Formula, Symmetry, System, Theory, MLFF-predicted energy of ordering for MLFF-relaxed structures not relaxed in DFT [meV atom⁻¹]
cubic ordered Sn0.25Ge0.75Te, "Pm-3m, #221", pair: Ge Sn, "a learned potential, in random cells that it relaxed and DFT didn't", -8